Computed values

PBEsol run on monoclinic gallium(III) sulfide (#9), Hg_Ga (site 1 of 2), 1 in 16 (remark: doubtful: the moment doesn't fit the electron count, so bands are partly filled on this k-mesh) finished: net spin moment of the cell = 0.686 μB, largest spin moment on one atom = 0.197 μB
PBEsol run on Cr2ZnC (#194), v_C^×, 32-atom cell (remark: doubtful) finished: net spin moment of the cell = 2.295 μB, largest spin moment on one atom = 0.343 μB
LDA run on zircon lutetium orthovanadate, P_O, 12.5% P finished: net spin moment of the cell = 1 μB, largest spin moment on one atom = 0.299 μB
LDA run on lead titanate (#15), P_O (site 2 of 3), 1 in 24 finished: net spin moment of the cell = 1 μB, largest spin moment on one atom = 0.693 μB
SCAN+rVV10 run on GaAl5As4Sb2 (P3m1), Pb substituting for Al (site 2 of 5), 1 in 20 (remark: doubtful: the moment doesn't fit the electron count, so bands are partly filled on this k-mesh) finished: net spin moment of the cell = 0.560 μB, largest spin moment on one atom = 0.059 μB
PBEsol+D3(BJ) run on Ga2SSe2 (#109), Ge_Ga, 1 in 12 (remark: doubtful) finished: net spin moment of the cell = 0.333 μB, largest spin moment on one atom = 0.056 μB
SCAN+rVV10 run on Fe7GaN2 (#225), v_Fe^× (12-fold site), 40-atom cell (remark: doubtful) finished: net spin moment of the cell = 67 μB
PBEsol+SOC run on SrB2PtO6 (#148), Ge_B, 1 in 8 finished: net spin moment of the cell = 0.983 μB, largest spin moment on one atom = 0.555 μB, largest orbital moment on one atom, in size = 0.182 μB